r2SCAN+U+rVV10 gives Ag1 Cl5 Fe1 Rb1 (space group C2/c, no. 15) an effective mass of electrons of 34.00 m_e.
r2SCAN meta-GGA gives Co3RuIr12 (space group P4/mmm) an average volume per atom of 13.7 Å³ per atom.
r2SCAN meta-GGA predicts that Ca2 Cu2 Sn1 (space group Immm, no. 71) has an absorption cross section per particle volume (C_abs/V) for a small sphere immersed in water, 400 to 700 nm of 23 μm²/μm³ and an absorption cross section per particle volume (C_abs/V) for a small sphere immersed in water, 700 to 1350 nm of 3.7 μm²/μm³.
r2SCAN meta-GGA gives the 119Sn Mössbauer parameters of Ag3 Sn1 (space group Pmm2, no. 25) an isomeric shift of Sn referred to CaSnO3 or SnO2 of 2.27 mm/s, a quadrupole splitting ΔEQ of Sn of 0.56 mm/s, an electric field gradient (EFG) Vzz at tin nuclei of 5.85 ×10²¹ V/m² and a Sn-site field-gradient asymmetry parameter of 0.99.